Calculated properties

formula  symmetry  theory  distance to the next valence band [eV]
(NH₄)₂S₂O₈  P2₁/c  r²SCAN+rVV10  0.00
RbAsF₄  P2₁  r²SCAN  0.00
RbBa₂P₅O₁₅  Pc  r²SCAN  0.00
HoPaSi₂O₈  I4̄m2  r²SCAN  0.04